Calculated properties

When monoclinic Ga₂Al₂Sb₃As [Pm] is calculated with PBE, the formation energy is -0.21 eV/atom. We ran LDA on Ag2Ni3Sn2 [Cm] (remark: doubtful: it includes the strain energy of another functional's geometry) and found that its formation energy is 0.09 eV/atom. When W3Ge2Si4 [C2/m] is calculated with PBE (remark: doubtful: it includes the strain energy of another functional's geometry), the formation energy is -0.15 eV/atom. We ran PET-OMat-S (machine-learned potential) on trigonal TaNb₂CN₂ [P3m1] and found that its formation energy is -0.89 eV/atom.